Calculated properties

Within G0W0@r2SCAN + r2SCAN relaxation energies, interstitial W in cubic La2O3 [Ia-3] (remark: a lower state may be missing; spin-orbit coupling matters here, and is left out; less sure for a partly filled d or f shell; r2SCAN misplaces the host's 4f levels; an unsure finite-size correction; the host's gap may be too narrow; not converged with the cell's size; not checked against measurements) is found to have a (6+/5+) defect level above the top of the valence band of 2.10 eV. Within r2SCAN with HSE06 band edges, a zinc-for-titanium substitution in rutile O2Ti (remark: the host's gap is unsure; the carriers probably lie mostly on the host's atoms) is found to have a (1+/0) defect level above the top of the valence band of 0.34 eV, a (1+/0) defect level below the bottom of the conduction band of 3.04 eV, a (0/2-) defect level above the top of the valence band of 0.42 eV and a (0/2-) defect level below the bottom of the conduction band of 2.96 eV. Experimentally, GaP (F-43m) has a defect level above the valence band of 0.056 eV (for Be, acceptor). A beryllium-for-gallium substitution in GaP was studied in HSE06 + a hydrogenic model with r2SCAN's band mass (remark: not checked against measurements), where its (0/1-) defect level above the top of the valence band equals 0.06 eV and its (0/1-) defect level below the bottom of the conduction band equals 2.20 eV. Mn_Mo + H adatom pair in a suspended 2H-MoTe2 monolayer was studied in r2SCAN+rVV10+SOC (remark: the same atoms are lower as another defect; such values missed their lab check), where its (1-/2-) defect level above the top of the valence band equals 1.60 eV, its (1-/2-) defect level below the bottom of the conduction band equals -0.56 eV and its ε(-1/-2) − E_vac equals -3.34 eV. amorphous MgAl2O4 with one added Co atom (mean over cells' lowest sites) was studied in r2SCAN+rVV10 on r2SCAN geometries (remark: not checked against measurements; a learned potential made the glass), where its (2+/1+) defect level above the top of the valence band equals 2.04 eV, its (1+/0) defect level above the top of the valence band equals 3.45 eV and its (0/1-) defect level above the top of the valence band equals 3.61 eV. Within HSE06, Gd on Ta's site in ferroelectric LiTaO3 [R3c] (remark: a charge may not be stable; the host's gap is unsure; 4f levels left out) is found to have a (4+/3+) defect level above the top of the valence band of 0.24 eV and a (4+/3+) defect level below the bottom of the conduction band of 5.19 eV. Within HSE06, a vanadium-for-silicon substitution in O4SiZr [I41/amd, #141] (remark: less sure for a partly filled d or f shell; the host's gap may be too narrow; this method missed its lab check) is found to have a (1+/0) defect level above the top of the valence band of 3.19 eV, a (1+/0) defect level below the bottom of the conduction band of 3.27 eV, a (0/1-) defect level above the top of the valence band of 4.12 eV and a (0/1-) defect level below the bottom of the conduction band of 2.34 eV. An oxygen antisite on the nitrogen site in N2OSi2 [Cmc21, #36] (net spin 1 μB at charge 0 and 0 μB at charge -1, in a metastable form at charge -1) was studied in HSE06 (remark: one charge is never the lowest (negative U)), where its (0/1-) defect level above the top of the valence band equals 4.45 eV and its (0/1-) defect level below the bottom of the conduction band equals 2.14 eV. Interstitial chlorine in CdMg3Te4 [P-43m, #215] (an ordered alloy) was studied in DD-RSH-CAM (remark: a lower state may be missing; spin-orbit coupling matters here, and is left out; a charge may not be stable; the guest may have taken a host atom's site; this method missed its lab check), where its (2+/1+) defect level above the top of the valence band equals 0.10 eV and its (2+/1+) defect level below the bottom of the conduction band equals 3.25 eV. Within DD-RSH-CAM, Au on In's site in InAl7N8 [Cm] (an ordered alloy) (remark: spin-orbit coupling matters here, and is left out; less sure for a partly filled d or f shell) is found to have a (1+/0) defect level above the top of the valence band of 1.77 eV, a (1+/0) defect level below the bottom of the conduction band of 3.44 eV, a (0/1-) defect level above the top of the valence band of 2.53 eV, a (0/1-) defect level below the bottom of the conduction band of 2.69 eV, a (1-/2-) defect level above the top of the valence band of 3.17 eV and a (1-/2-) defect level below the bottom of the conduction band of 2.05 eV. Within r2SCAN+rVV10 with HSE06 band edges, interstitial Ag in α-GeSe [Pnma] (remark: a lower state may be missing; less sure for a partly filled d or f shell) is found to have a (1+/1-) defect level above the top of the valence band of 0.97 eV and a (1+/1-) defect level below the bottom of the conduction band of 0.38 eV. Bi on Y's site in rhombohedral YOF [R-3m] was studied in r2SCAN with HSE06 band edges (remark: spin-orbit coupling matters here, and is left out; the host's gap may be too narrow), where its (1+/0) defect level above the top of the valence band equals 1.33 eV and its (1+/0) defect level below the bottom of the conduction band equals 5.31 eV. Within G0W0@r2SCAN + r2SCAN relaxation energies, a gold-for-titanium substitution in rhombohedral BaO3Ti (remark: spin-orbit coupling matters here, and is left out; less sure for a partly filled d or f shell; a charge may not be stable; the host's gap is unsure; not converged with the cell's size; not checked against measurements) is found to have a (1+/0) defect level above the top of the valence band of 1.65 eV. Within HSE06, Gd on Sb's site in orthorhombic Sb2Se3 [Pnma] (on the 4c site with 6 Se neighbours at a mean 2.95 Å) (remark: the carriers may be the host's own; a charge may not be stable; 4f levels left out) is found to have a (0/2-) defect level above the top of the valence band of 1.38 eV and a (0/2-) defect level below the bottom of the conduction band of 0.06 eV. Ir on Zn's site in MgZn3Se4 [P-43m] (an ordered alloy) was studied in r2SCAN with HSE06 band edges (remark: spin-orbit coupling matters here, and is left out; less sure for a partly filled d or f shell; the host's gap may be too narrow), where its (2+/1+) defect level above the top of the valence band equals 0.40 eV, its (2+/1+) defect level below the bottom of the conduction band equals 2.24 eV, its (1+/0) defect level above the top of the valence band equals 0.92 eV, its (1+/0) defect level below the bottom of the conduction band equals 1.72 eV, its (0/1-) defect level above the top of the valence band equals 2.33 eV and its (0/1-) defect level below the bottom of the conduction band equals 0.31 eV. Within r2SCAN, a sodium-for-calcium substitution next to an yttrium-for-calcium substitution in cubic CaF2 (in its lowest form at each charge) (remark: one charge would lose its carrier to a band; not checked against measurements) is found to have a (1+/0) defect level above the top of the valence band of -0.11 eV, a pressure coefficient of ε(+1/0) − EV of -7 meV/GPa and a ∂(E_CBM − ε(+1/0))/∂P of 74 meV/GPa.